orthorhombic Y₂ScAu (space group Imm2) by MS-B86bl (remark: doubtful: it includes the strain energy of another functional's geometry) → formation energy -0.48 eV/atom
chalcopyrite cadmium tin arsenide (space group I4̄2d), Te replacing Sn, 1 of 8 replaced by PBEsol → substitution energy 1.81 eV
UPt3 (space group P63/mmc), (0001) surface, 9.9 Å film by r²SCAN (remark: doubtful: the cell isn't fully relaxed) → surface energy 1.38 J/m2
cubic Y₂Ni₆B(111) surface (space group Fm3̄m), film thickness 13.4 Å by WC → theoretical band gap 0.00 eV
tetragonal MgV₂Ga₄ (space group I4/mmm), neutral missing Ga atom, 28-atom cell, chemical potentials of the pure elements by PBEsol → formation energy 1.50 eV
triclinic CsInBr₃ (space group P1̄) by PET-OMAD-S (machine-learned potential) (remark: without LO-TO splitting) → highest zone-center phonon 222 cm-1
NbVC (space group C2/m), (010) surface, 9.0 Å film by r²SCAN → density of states within about 0.2 eV of the Fermi level 0.590 states/eV per atom
orthorhombic Rb₂CoO₃ (space group Cmce) by HSE06 (remark: not the ground state) → magnetic moment 0.83 μB/atom